MoOS (P4/nmm, #129) by r2SCAN+rVV10 => enthalpy of formation -1.03 eV/atom
Ir₃Se₈ (R3̄, #148) by MACE-MPA-0 (machine-learned potential) => enthalpy of formation -0.31 eV/atom
In₂AlAs₃ (P3m1, #156) by GGA-PBE (remark: doubtful: it includes the strain energy of another functional's geometry) => enthalpy of formation -0.28 eV/atom
NaCrP₂S₇ (C2, #5) by PET-OMat-S (machine-learned potential) => enthalpy of formation -0.51 eV/atom
BaLu₂Zr (P6̄m2, #187) by rSCAN (remark: doubtful: it includes the strain energy of another functional's geometry) => enthalpy of formation 0.26 eV/atom
Al₃P₂As (P3m1, #156) by PBEsol+D3(BJ) => enthalpy of formation -0.46 eV/atom
MoReS3Te (P3m1) by GGA-PBE (remark: doubtful: it includes the strain energy of another functional's geometry) => enthalpy of formation -0.38 eV/atom
NaHgP (P63mc) by r²SCAN => enthalpy of formation -0.26 eV/atom